Computed values

We ran RPBE on dysprosium nickel boride (Dy$_{2}$Ni$_{3}$B$_{6}$) (Cmmm) (compare: mixture) (remark: 4f moments left out) and found that its largest magnetic moment on any atom in GGA-RPBE is 0.00 Bohr magnetons.